Computed values

amorphous InGaZnO4, In atom (bonded to 5 O; 1.82 Å from the defect) at an O vacancy (charge 0; the missing O was bonded to 3 In; nearest metals In at 1.7 Å, In at 1.8 Å, In at 2.1 Å, Zn at 3.1 Å and In at 3.2 Å)
functional: r²SCAN
remark: not checked against measurements; a learned potential made the glass; with the core hole its sign may differ
In 1s BE shift (initial state only) vs. mean In BE of the defect-free film: 0.58 eV
initial-state ΔBE(In 1s) vs. the same atom without the defect: 0.33 eV